Calculated properties

hexagonal Ca2SrBr6 in P-62m, no. 189 was studied in r2SCAN meta-GGA (remark: without LO-TO splitting), where its top optical phonon equals 172 cm-1. monoclinic HfTaTi2N2 in Pm, no. 6 was studied in GGA-PBEsol (remark: without LO-TO splitting), where its top optical phonon equals 606 cm-1.